First-principles data

La2Y2BiSb (Imma)
functional: DFT-r2SCAN
mean distance from Sb to its 9 nearest neighbours: 3.348 Å

Fe₄SbAs (Imma, No. 74)
functional: DFT-r2SCAN
mean distance from Sb to its 9 nearest neighbours: 2.726 Å